DFT results

Crystal & Space group & System & Theory & Remark & Result & observed \\
\hline
MgZn4S4Se & R3m & - & PBEsol & - & volume 20.5 Å³ per atom & - \\
trigonal SnSi5C6 & P3m1 & - & MACE-MPA-0 (machine-learned potential) & - & lowest zone-centre optic mode frequency (negative when imaginary) 82.72 1/cm & - \\
C11b WSi2 & - & - & r2SCAN & doubtful: it includes the strain energy of another functional's geometry & heat of formation -0.30 eV per atom & formation enthalpy -22 kcal/mol (C11 tetragonal) \\
Sr2Hg4CdIn & R-3m & - & LAK & doubtful: it includes the strain energy of another functional's geometry & heat of formation -0.18 eV per atom & - \\
CaFe2ZrO6 & R3 & - & PBE & - & highest spin magnetic moment among all atomic sites 3.713 Bohr magnetons & - \\
monoclinic HfTaC2 & P2/m & at the lattice parameters of TiTaC2 & LDA & - & near-Fermi-level density of states (DOS, window half-width ≈ 0.4 eV) 0.231 states/eV per atom & - \\
rhombohedral LaBiAl2O6 & R32 & - & MACE-MPA-0 (machine-learned potential) & without LO-TO splitting & ω_max(Γ) 706 1/cm & - \\
HfZrO4 & P-4m2 & at 2 GPa & r2SCAN & - & volume 11.0 Å³ per atom & - \\
trigonal Sn2Si4C3Ge3 & P3m1 & P = 2 GPa & rev-vdW-DF2 & - & near-Fermi-level density of states (DOS, window half-width ≈ 0.4 eV) 0.269 states/eV per atom & - \\
Ga3AlSb4 & P-4m2 & - & PBE & - & elastic modulus C44 34.97 GPa; Poisson's ratio νH in the Hill approximation 0.243; Vickers hardness predicted by an empirical model 4.236 GPa; isotropic aggregate VP 4.066 km s⁻¹; polycrystalline shear wave velocity 2.370 km s⁻¹; Debye temperature from elastic wave velocities 251.7 K & - \\
Ti4C3N & R-3m & -2.25% biaxial strain in the (0001) plane & PBE & - & calculated E_gap 0.00 eV & - \\
tetragonal BaPd2CSe & P4mm & +1% (100) biaxial strain & PBEsol & - & c-axis lattice parameter 6.369 angstrom; ρ_calc 7.700 g cm⁻³; mean nearest-neighbor separation 2.463 angstrom; shortest Ba–neighbor distance in the first coordination shell 3.202 angstrom; longest Ba bond length in the first coordination shell 3.366 angstrom; out-of-plane strain normal to (100) -0.972 % & - \\
trigonal Ti3Se4Te2 & P-3m1 & at the lattice parameters of Hf3Se4Te2 & PBE+D3(BJ) & - & mean nearest-neighbor separation 2.667 angstrom; average of the 6 shortest interatomic distances from the Ti site 2.668 angstrom & - \\
orthorhombic PtCu5 & Cmmm & +2% uniaxial strain parallel to [001] & LDA & - & near-Fermi-level density of states (DOS, window half-width ≈ 0.2 eV) 0.314 states/eV per atom & - \\
trigonal MnMoPAs & P3m1 & - & PBEsol & not the ground state & heat of formation -0.45 eV per atom & - \\
tetragonal ordered Hf0.4Zr0.6O2 & I4/mmm & -0.5% (001) biaxial strain & PBE & - & out-of-plane strain normal to (001) 0.180 % & - \\
orthorhombic Sn3HfZr2O9 & Cmmm & - & PBEsol & - & hole effective mass mh* harmonically averaged over directions 0.390 m_0 & - \\
tetragonal RhCoAl2 & P4/mmm & - & PBE & - & volume 12.6 Å³ per atom & - \\
rhombohedral Ta3Co8Al & R3m & - & EAM (force field) & - & volume 13.1 Å³ per atom & - \\
rhombohedral BiAlO3 & R3m & +1.5% biaxial (0001) strain at constant perpendicular cell length & LDA & - & calculated E_gap 2.07 eV & - \\
orthorhombic Ta3WSe8 & Cmmm & - & r2SCAN & - & near-Fermi-level density of states (DOS, window half-width ≈ 0.4 eV) 0.558 states/eV per atom & - \\
TiMo6Al & Pm-3 & - & PBE+D2 & - & near-Fermi-level density of states (DOS, window half-width ≈ 0.2 eV) 0.720 states/eV per atom & - \\
orthorhombic Cs2Au2Br5Cl & Fmm2 & +3% biaxial (001) strain at constant perpendicular cell length & HSE06@PBE & - & calculated E_gap 1.63 eV & - \\
γ′-Fe4C & Pm-3m & +2.4% uniaxial strain parallel to [110] & LDA & - & net spin moment 1.56 μB per atom & - \\